Computed values

* HfPtGe2 (Pmn21): GGA-PBEsol lattice constant a 3.813 Å, lattice constant b 5.767 Å, lattice constant c 6.382 Å, density 12.28 g/cm³, mean distance to the nearest neighbour 2.614 Å, shortest distance between two atoms 2.574 Å
* Al2AsSb (P1): GGA-PBEsol lattice constant a 4.188 Å, lattice constant b 7.245 Å, lattice constant c 11.07 Å
* InGa3Se2S2 (P3m1), Ge substituting for Ga (next to 1 Ga and 3 S), 16.7% Ge: PBE+D3(BJ) lattice constant a 3.788 Å, lattice constant c 15.80 Å, mean distance from the doped site to its 4 nearest neighbours 2.415 Å, change in volume per atom 1.286 %
* WVC2 (Pmm2), B substitutional on C (B(C)) (next to 4 V and 2 W), 25% B: GGA-PBE lattice constant a 2.820 Å, lattice constant b 2.893 Å, lattice constant c 5.009 Å, mean distance from the doped site to its 6 nearest neighbours 2.191 Å, change in volume per atom 2.525 %
* Au2CuSn3 (R-3c): GGA-PBEsol lattice constant a 7.432 Å, lattice constant c 15.98 Å
* MgY2C2 (P-6m2): GGA-PBEsol lattice constant a 3.737 Å, lattice constant c 7.395 Å, density 4.199 g/cm³, mean distance to the nearest neighbour 2.311 Å, shortest distance between two atoms 2.158 Å
* W2Mo3 (Fmmm): GGA-PBEsol lattice constant a 3.140 Å, lattice constant b 4.442 Å, lattice constant c 22.24 Å, density 14.04 g/cm³, mean distance to the nearest neighbour 2.715 Å, shortest distance between two atoms 2.713 Å
* Si4C3Ge (P-4m2), P substitutional on C (P(C)) (site 2 of 2), 1 in 12: GGA-PBEsol lattice constant a 3.248 Å, lattice constant c 9.699 Å, mean distance from the doped site to its 4 nearest neighbours 2.220 Å, change in volume per atom 3.607 %
* La3Al (Pm-3m), Lu substituting for La, 1 in 24: GGA-PBEsol lattice constant a 4.871 Å, mean distance from the doped site to its 12 nearest neighbours 3.400 Å, change in volume per atom -0.659 %
* FeAl2O4 (I41/amd): GGA-PBEsol lattice constant a 5.748 Å, lattice constant c 8.127 Å
* Ga4Al2SbAs5 (P3m1), Be substituting for Al (site 2 of 2), 25% Be: GGA-PBEsol lattice constant a 4.003 Å, lattice constant c 20.01 Å, mean distance from the doped site to its 4 nearest neighbours 2.343 Å, change in volume per atom -2.453 %
* Sn3SSe5 (R3): PBE+D3(BJ) lattice constant a 6.591 Å, lattice constant c 17.92 Å, density 5.787 g/cm³, mean distance to the nearest neighbour 2.667 Å, mean spacing of the layers 5.973 Å